* trigonal ordered SrCd$_{0.5}$Zn$_{0.5}$OS [P3m1]: DFT (r2SCAN) second-order elastic constant C$_{13}$ 46.92 GPa, second-order elastic constant C$_{33}$ 91.85 GPa, second-order elastic constant C$_{44}$ 31.08 GPa, VRH Poisson's ratio 0.307, polycrystalline longitudinal sound velocity 4.824 km s⁻¹, aggregate shear-wave velocity V$_S$ 2.548 km s⁻¹
* W2Mo2NbCrC6 [Cm], -1.2% biaxial strain in the (001) plane: DFT (r2SCAN) cell length a 5.750 Å, unit-cell edge length b 5.549 Å, c 7.732 Å, density 10.64 g/cm^3, nearest-neighbor distance averaged over all atoms 2.147 Å, minimum distance from W to its nearest neighbors 2.161 Å
* monoclinic ordered Al$_{1.5}$Ga$_{0.5}$Se$_3$ [Cm], +3% biaxial strain in the (001) plane, other dimensions held: PET-OMAD-S (machine-learned potential) energy relative to the unstrained structure 9.127 meV/atom, average in-plane stress (σ$_{xx}$ + σ$_{yy}$)/2 (tensile > 0) 1.725 GPa
* tetragonal ordered Mg$_{0.25}$Cd$_{0.25}$Zn$_{0.5}$Te [I$\bar{4}$m2]: BEEF-vdW (remark: doubtful: it includes the strain energy of another functional's geometry) enthalpy of formation -0.32 eV atom⁻¹
* cubic Co$_4$N [Pm$\bar{3}$m], at 16 GPa: PBEsol+SOC net spin moment 1.22 Bohr magnetons per atom
* tetragonal W$_4$Fe$_5$Ge [P4/mmm]: DFT (r2SCAN) density 13.52 g/cm^3, nearest-neighbor distance averaged over all atoms 2.574 Å, cell length a 3.019 Å, c 14.65 Å, mean distance between the tungsten site and the 8 closest atoms 2.596 Å
* Mg2TeO5 [C2/c]: DFT (PBEsol) mean atomic volume 11.2 Å3/atom
* tetragonal ScMn$_2$Al$_5$ [I4/mmm], +1.6% biaxial strain in the (001) plane: TM N(E) within ~0.4 eV of E$_F$ 0.461 states/eV per atom, maximum local spin moment 2.598 Bohr magnetons
* CoCu3 [Cmcm], spins 90° spiral: DFT (LDA) N(E) within ~0.4 eV of E$_F$ 0.903 states/eV per atom, maximum local spin moment 1.113 Bohr magnetons, relative energy vs. the run started with all spins parallel 105.3 meV per Co atom
* orthorhombic MnV$_2$B$_4$ [Immm]: hybrid DFT (HSE06) computed band-gap energy 0.00 eV
* trigonal ZrSe$_2$O$_6$ [P$\bar{3}$m1]: rev-vdW-DF2 mean atomic volume 16.1 Å3/atom
* tetragonal CoPt$_2$ [I4/mmm]: DFT (LDA) net spin moment 0.83 Bohr magnetons per atom
* tetragonal Cu$_9$Hg$_2$Ge [P4/mmm], on the lattice of Cu9Zn2Ge: MACE-MPA-0 (machine-learned potential) polycrystalline shear modulus in the Voigt-Reuss-Hill approximation 52.53 GPa, E$_{VRH}$ 144.1 GPa, second-order elastic constant C$_{11}$ 219.4 GPa, second-order elastic constant C$_{12}$ 167.8 GPa, second-order elastic constant C$_{13}$ 171.1 GPa, second-order elastic constant C$_{33}$ 226.9 GPa
* orthorhombic ordered Ta$_{0.5}$Nb$_{0.5}$O$_2$ [Pmn2$_1$]: MACE-MPA-0 (machine-learned potential) enthalpy of formation -2.69 eV atom⁻¹
* tetragonal MnCoNbSi2 [I-4m2], constrained to the MnCoZrSi2 lattice: DFT (r2SCAN) net spin moment 0.95 Bohr magnetons per atom
* tetragonal In$_4$Ga$_2$P$_3$As$_3$ [P$\bar{4}$m2]: DFT (PBEsol) computed band-gap energy 0.22 eV
* trigonal ordered CdS$_{0.25}$Te$_{0.75}$ [P3m1]: DFT (PBEsol) polycrystalline shear modulus in the Voigt-Reuss-Hill approximation 13.96 GPa, E$_{VRH}$ 37.88 GPa, second-order elastic constant C$_{11}$ 63.13 GPa, second-order elastic constant C$_{12}$ 35.73 GPa, second-order elastic constant C$_{13}$ 30.97 GPa
* rhombohedral Nb$_6$Fe$_7$ [R$\bar{3}$m]: HISS net spin moment 1.26 Bohr magnetons per atom
* trigonal Fe$_3$Co$_2$Ni [P$\bar{3}$m1]: DFT (PBEsol) N(E) within ~0.2 eV of E$_F$ 1.222 states/eV per atom, spin polarization around the Fermi energy -76.74 %, maximum local spin moment 2.660 Bohr magnetons
* FeSeO [P21/c], at 15 GPa: DFT (r2SCAN) computed band-gap energy 1.12 eV
* rhombohedral LiOsF$_6$ [R$\bar{3}$]: BEEF-vdW mean atomic volume 13.6 Å3/atom
* MoRh8 [I4/mmm], -3% biaxial strain in the (001) plane: WC N(E) within ~0.2 eV of E$_F$ 1.032 states/eV per atom
* tetragonal Pb$_2$TiRuO$_6$ [P4/mmm]: r2SCAN+SOC net spin moment 0.20 Bohr magnetons per atom
* cubic NaBa$_2$O$_6$At [Fm$\bar{3}$m]: DFT (r2SCAN) (remark: doubtful) hole effective mass (harmonic mean over directions) 1.667 m0
* hexagonal HfCuSi [P6$_3$/mmc]: SevenNet-0 (machine-learned potential) polycrystalline shear modulus in the Voigt-Reuss-Hill approximation 45.13 GPa, E$_{VRH}$ 121.9 GPa, second-order elastic constant C$_{11}$ 204.3 GPa, second-order elastic constant C$_{12}$ 106.4 GPa, second-order elastic constant C$_{13}$ 113.6 GPa, second-order elastic constant C$_{33}$ 156.3 GPa
* monoclinic NiAgCu$_2$ [P2/m]: optB86b-vdW mean atomic volume 12.8 Å3/atom
* tetragonal LaW$_2$Si$_2$C [P4/mmm]: DFT (r2SCAN) enthalpy of formation -0.44 eV atom⁻¹
* orthorhombic Au$_{12}$Bi$_3$Sb [Fmm2]: SevenNet-l3i5 (machine-learned potential) (remark: doubtful: it relaxed to a cell whose proportions differ from the given one's by over 8%) enthalpy of formation 0.01 eV atom⁻¹
* monoclinic Ni$_3$AlZn$_2$Ga [C2/m], -0.8% biaxial strain in the (010) plane: PET-OMAD-S (machine-learned potential) mean atomic volume 12.8 Å3/atom
* marcasite RhN$_2$: SCAN+rVV10 N(E) within ~0.4 eV of E$_F$ 0.458 states/eV per atom
* TiZnCu2S2Se2 [Aem2]: hybrid DFT (HSE06) (remark: doubtful: it includes the strain energy of another functional's geometry) configurational energy (Fmm2 ordering taken as zero) 82.96 meV/atom
* rhombohedral ZnAl$_2$C [R$\bar{3}$m]: DFT (r2SCAN) enthalpy of formation 0.07 eV atom⁻¹